First-principles data

Calculations on the (403̄) facet of La₂AgP₂O (C2/m, #12) (outermost layer P, subsurface O) with DFT-r2SCAN yield a computed Eg,surf of 0.35 eV. With DFT-r2SCAN, we obtain for the (001) facet of Na₃MgHP₂O₈ (P1̄, #2) (outermost layer a half-occupied layer of NaH, subsurface O) a computed Eg,surf of 4.89 eV. With DFT-r2SCAN, we obtain for the (102) facet of ScMnAsO (P4/nmm, #129) (outermost layer MnO, subsurface As) a computed Eg,surf of 0.00 eV. With r²SCAN+rVV10, we obtain for the (100) facet of C₁₂H₆Br₂Cu₂FeN₈ (C2/c, #15) (outermost layer Cu, subsurface C) a computed Eg,surf of 1.13 eV. Calculations on the (001) facet of BiMoO₄F (C2/m, #12) (outermost layer Bi, subsurface O₂F) with DFT-r2SCAN yield a computed Eg,surf of 3.77 eV. Calculations on the (010) facet of Zr₂WO₄(PO₄)₂ (Pbcn, #60) (outermost layer 2 O, subsurface 2 O (out of WO₂), W (out of WO₂) and 2 P) with DFT-r2SCAN yield a computed Eg,surf of 2.35 eV. Calculations on the (112̄0) facet of La₃NiAlS₇ (P6₃, #173) (outermost layer La, subsurface La) with DFT-r2SCAN yield a computed Eg,surf of 1.45 eV. Calculations on the (101) facet of Ba₃Al₂As₄ (Pnma, #62) (outermost layer 2 Ba, subsurface BaAs) with r²SCAN+rVV10 yield a computed Eg,surf of 1.30 eV. With DFT-r2SCAN, we obtain for the (120) facet of Ta₂NbO₇F (Cmmm, #65) (outermost layer O, subsurface TaO) a computed Eg,surf of 1.94 eV. With r²SCAN+rVV10, we obtain for the (10-11) surface of BaCaAg2As2 (P-3m1) (ending in half a plane of Ca over Ag) a computed Eg,surf of 0.31 eV. Calculations on the (100) facet of YAlS₃ (Pnma, #62) (outermost layer 2 S, subsurface Y) with DFT-r2SCAN yield a computed Eg,surf of 2.69 eV. Calculations on the (112) surface of tetragonal Rb2TeI6 (P4/mnc) (ending in half a plane of I over half a plane of I and I) with r²SCAN+rVV10 yield a computed Eg,surf of 1.63 eV. Calculations on the (010) facet of BaCo₃O₆ (C2/m, #12) (outermost layer CoO₂, subsurface BaCoO₂) with r²SCAN+U yield a computed Eg,surf of 1.00 eV. Calculations on the (101) surface of Sr5Cu2O8 (I4/mmm) (ending in half a plane of O over 2 Sr) with DFT-r2SCAN yield a computed Eg,surf of 0.49 eV. With DFT-r2SCAN, we obtain for the (001) facet of CuFe₂InSe₄ (I4̄2m, #121) (outermost layer a half-occupied layer of Fe, subsurface 2 Se) a computed Eg,surf of 0.19 eV. With r²SCAN+rVV10, we obtain for the (101̄4) facet of RbGdSe₂ (R3̄m, #166) (outermost layer Se, subsurface RbGd) a computed Eg,surf of 2.28 eV. Calculations on the (011) facet of BaSbSe₂F (P1̄, #2) (outermost layer Ba, subsurface Se) with r²SCAN+rVV10 yield a computed Eg,surf of 1.42 eV. Calculations on the (010) facet of Fe₁₀O₁₁ (P1̄, #2) (outermost layer O, subsurface Fe and O) with r²SCAN+U yield a computed Eg,surf of 0.95 eV. With r²SCAN+rVV10, we obtain for the (102̄) facet of K₂NdP₂S₇ (P2₁/c, #14) (outermost layer K, subsurface S) (remark: 4f levels left out) a computed Eg,surf of 2.59 eV. Calculations on the (011) facet of BaSnS₃ (Pnma, #62) (outermost layer Ba, subsurface S) with r²SCAN+rVV10 yield a computed Eg,surf of 1.15 eV. With DFT-r2SCAN, we obtain for the (010) facet of Na₃VOS₃ (Cmc2₁, #36) (outermost layer Na₃S₃, subsurface VO) a computed Eg,surf of 2.18 eV. Calculations on the (250) facet of Ba₃Ti₂O₇ (Fmm2, #42) (outermost layer BaO₂ (out of Ba₃Ti₂O₇), subsurface BaTiO₂ (out of Ba₃Ti₂O₇), Ba₂TiO₅ (out of Ba₃Ti₂O₇), Ba₂Ti₂O₅ (out of Ba₃Ti₂O₇) and Ba₃Ti₂O₇) with DFT-r2SCAN yield a computed Eg,surf of 2.77 eV. With DFT-r2SCAN, we obtain for the (001) facet of Cd₂GeAs₄ (Pnma, #62) (outermost layer 2 As, subsurface 2 Cd) a computed Eg,surf of 0.39 eV. With DFT-r2SCAN, we obtain for the (110) surface of In2S3 (I41/amd) (ending in half a plane of In3S6 over In) a computed Eg,surf of 1.01 eV. With DFT-r2SCAN, we obtain for the (0001) facet of dolomite-type MgSn(BO₃)₂ (outermost layer a half-occupied layer of Mg, subsurface BO₃) a computed Eg,surf of 3.81 eV. Calculations on the (001) facet of ordered BaSe₀.₈S₀.₂ (Immm, #71) (outermost layer a half-occupied layer of BaS, subsurface BaSe) with r²SCAN+rVV10 yield a computed Eg,surf of 2.32 eV. Calculations on the (010) facet of BaSrMgAsP (Cmc2₁, #36) (outermost layer Ba, subsurface P) with r²SCAN+rVV10 yield a computed Eg,surf of 1.25 eV. With r²SCAN+rVV10, we obtain for the (001) facet of Ba₃Al₂S₆ (C2/c, #15) (outermost layer Ba, subsurface S) a computed Eg,surf of 3.02 eV. With r²SCAN+U, we obtain for the (100) facet of orthorhombic perovskite LaCrO₃ (outermost layer 2 O, subsurface La) a computed Eg,surf of 2.14 eV. With DFT-r2SCAN, we obtain for the (010) facet of antipolar orthorhombic ZrO₂ (outermost layer O, subsurface Zr, O and O) a computed Eg,surf of 3.97 eV. Calculations on the (001) surface of Ca2CrN3 (P-1) (ending in N over Ca) with DFT-r2SCAN yield a computed Eg,surf of 1.02 eV. With DFT-r2SCAN, we obtain for the (100) surface of Zr(SO4)2 (Pnma) (ending in O (out of 3 O) over O, O, half a plane of S, 2 O (out of 3 O) and S) a computed Eg,surf of 3.34 eV.